First-principles data

With LDA (VWN), we obtain for ordered AgAl0.5In0.5 (Pmm2, #25) an electronic density of states near the Fermi level (within about 0.4 eV) of 0.298 states/eV per atom.
Calculations on La4BiSb (I4mm, #107) with r²SCAN yield an electronic density of states near the Fermi level (within about 0.4 eV) of 1.086 states/eV per atom.
With optB88-vdW, we obtain for P at the Se position (P(Se)) (site 2 of 3) in HfPtSe3Te (P3m1, #156) (-1% equibiaxial strain parallel to (0001), P doping level 8.33%) an electronic density of states near the Fermi level (within about 0.4 eV) of 0.296 states/eV per atom.
Calculations on Ni4GeSi3 (Pm) with r²SCAN yield an electronic density of states near the Fermi level (within about 0.4 eV) of 0.263 states/eV per atom.
With r²SCAN, we obtain for a neutral Hf vacancy in HfZrSe3Te (P3m1) (24-atom cell) an electronic density of states near the Fermi level (within about 0.4 eV) of 0.195 states/eV per atom.
Calculations on RuTi (R-3m, #166) with GGA-PBEsol yield an electronic density of states near the Fermi level (within about 0.4 eV) of 0.283 states/eV per atom, a direction-averaged ωp of 4.984 eV, an in-plane Drude plasma frequency of 4.995 eV, a c-axis unscreened plasma energy of 4.961 eV, a direction-averaged ρλ of 14.46 10⁻¹⁶ Ω m² and a resistivity–mean free path product in the basal plane of 14.39 10⁻¹⁶ Ω m².
With GGA-PBE, we obtain for a neutral B vacancy (V(B)) in Mo3B2 (P4/mbm, #127) (30-site supercell) an electronic density of states near the Fermi level (within about 0.4 eV) of 0.535 states/eV per atom.
Calculations on O substituting for N in Ca2InN (P21/m) (1 in 8) with DFT-LDA yield an electronic density of states near the Fermi level (within about 0.4 eV) of 0.243 states/eV per atom.
With r²SCAN, we obtain for Ru2Fe4CoNi5 (I4mm, #107) an electronic density of states near the Fermi level (within about 0.4 eV) of 0.770 states/eV per atom, a spin polarisation of the electronic states near the Fermi level of -25.76 % and a largest local spin magnetic moment μ_spin of 2.928 μB.
Calculations on Nb2W2S5Se3 (P3m1, #156) with GFN1-xTB (tight binding) yield an electronic density of states near the Fermi level (within about 0.4 eV) of 0.548 states/eV per atom.
With TPSS, we obtain for Be at the B position (Be(B)) in InBNSb (P3m1, #156) (on 1 of 9 sublattice sites) an electronic density of states near the Fermi level (within about 0.4 eV) of 0.147 states/eV per atom.
With GGA-PBEsol, we obtain for As at the Si position (As(Si)) in Ta2Si (ditantalum silicide) (I4/mcm, #140) (dopant: As, 6.25%) an electronic density of states near the Fermi level (within about 0.4 eV) of 0.598 states/eV per atom.
With WC, we obtain for InLiO (Cmmm) (under -0.8% of biaxial strain in the (110) plane (on the ordered crystal's own axes)) an electronic density of states near the Fermi level (within about 0.4 eV) of 0.149 states/eV per atom.
Calculations on a neutral vanadium vacancy (Vac(V)) (6-fold site) in Ta3V3B4 (P2/m, #10) (30-site supercell) with r²SCAN yield an electronic density of states near the Fermi level (within about 0.4 eV) of 0.428 states/eV per atom.
Calculations on Os4Cd3Si3 (C2/m, #12) with r²SCAN yield an electronic density of states near the Fermi level (within about 0.4 eV) of 0.604 states/eV per atom.
Calculations on Sb at the Nb position (Sb(Nb)) in Nb2CN (P-6m2, #187) (dopant: Sb, 12.5%) with GGA-PBEsol (remark: doubtful) yield an electronic density of states near the Fermi level (within about 0.4 eV) of 0.473 states/eV per atom.